Q: What does PBE+D2 give for In<sub>3</sub>As<sub>2</sub>Sb [P3m1] (remark: doubtful: it includes the strain energy of another functional's geometry)?
A: The energy of formation is 0.1 eV per atom.